Crystal & Space group & Case & Functional & Remark & Result \\
\hline
HfCo$_2$B$_2$ & I4/mmm, no. 139 & - & DFT-PBEsol & - & softest optical mode frequency at q = 0 (negative if unstable) 174.8 1/cm \\
Ti$_5$Cu & Cmmm, no. 65 & - & r2SCAN+rVV10 & - & electronic density of states near the Fermi level (within about 0.2 eV) 1.384 states/eV per atom \\
ScNi$_4$Au & F$\bar{4}$3m, no. 216 & +3.6% strain along [111], no Poisson relaxation & DFT-PBEsol & without LO-TO splitting & maximum zone-center phonon frequency (no LO-TO splitting) 348 1/cm \\
Pb$_4$MgS$_3$Se$_2$ & I4mm, no. 107 & - & optB88-vdW & - & mean atomic volume 28 Å^3/atom \\